formula; case; method; remark; result
bare β-Ga2O3(010); "band of the antisymmetric Mo-O stretch of O bonded to Ga and Mo (mixed with the Ga-O stretch of O bonded to Ga and Mo; one mode per cell) at the reacting site after the step MoO2Cl2 → MoO2Cl* + Cl*, 1.4 nm² cell"; DFT (PBEsol); "not checked against measurements; other bonds also changed, which the equation doesn't show; the product may have lower forms; rough, from few k-points"; infrared intensity (per cell, summed over both in-plane directions) 1200 km/mol
C₂H₂ on ZrSi₂(021) (axes c < a < b), Si termination; -; rev-vdW-DF2; -; "zero-point energy change on adsorption 0.11 eV; net Bader charge on the adsorbate -1.51 e; work function change on adsorption (one adsorbate per 0.92 nm²) -0.38 eV; highest harmonic wavenumber of the adsorbate 3008 cm-1"
Cl/Cu(111) with 9.1 Cl per nm² added to the bare surface; one impact of a neutral 15 eV Ar atom, θ = 0°, aim point 0.1 Å from the topmost Cu atom, impact parameters 1.83 Å to Cl at 1.6 Å above the top and 1.97 Å to Cl at 1.6 Å above the top, T = 0 K, depth positive below the host's topmost atom and negative above; r2SCAN molecular dynamics; one trajectory, not a mean; "kinetic energy of the slab (at 320.7 fs) 5.78 eV; kinetic energy of the slab (at 360.9 fs) 4.32 eV"
diffusion of the pair of substitutional Mo and a vacancy on Si sites along the (131) twin boundary in C54 TiSi2; with a the shortest axis and c the longest; r2SCAN meta-GGA; not checked against measurements; segregation energy from the same defect in bulk TiSi2 (negative if bound) -1.96 eV
SiH2I adsorbed on Si-terminated tetragonal WSi2(112) precovered with 5.6 I per nm²; 1.24 nm² cell; optB88-vdW//rev-vdW-DF2; "the same calculation in rev-vdW-DF2 missed its lab check on clean surfaces; the surface itself rearranges; the layer rearranges into a higher form than its reference, and a lower one may exist; an adsorbed state may be short-lived; the layer has a lower arrangement that the search missed; may include a further rebuilding of the surface"; "formation energy (against SiH4(g), HI(g) and H2(g)) -0.76 eV; change in adsorption energy from the clean surface (positive if weaker) 1.04 eV"
clean Rh(111); "C atom (bonded to 3 H and N; one of 6 alike) of intact adsorbed ZrCp(NMe2)3, adsorbed at an areal density of 1.01/nm²"; RPBE ΔSCF on r2SCAN+rVV10 geometries; not checked against measurements; core-level C 1s binding-energy shift (relative to C bonded to 3 H and N in gaseous ZrCp(NMe2)3, after adding the adsorbate-free surface's work function) -0.40 eV
hydroxylated (101) face of α-cristobalite SiO₂ with 4.9 OH nm⁻² present as single silanols; band of the O-H stretch of OH bonded to Sn (one mode per cell) at the reacting site after the step Sn-O-H* + HfCl4 → Sn-O-HfCl3* + HCl (earlier: SnCl4 binds at O-H and loses Cl as HCl, then H2O replaces the grafted group's Cl with OH, releasing HCl (three times)), lateral cell size 1.6 nm²; rev-vdW-DF2; the product may have lower forms; mean length of the stretching bonds 0.975 Å
bare Ru(0001); band of the W-Cl stretch of Cl bonded to W (one mode per cell) at the reacting site after the step WCl5 → WCl4* + Cl*, 1.0 nm² cell; r2SCAN+rVV10; "other bonds also changed, which the equation doesn't show; the product may have lower forms"; "mean length of the stretching bonds 2.319 Å; Cartesian force constant between the bond's two atoms (along the bond) 10.7 eV/Å²"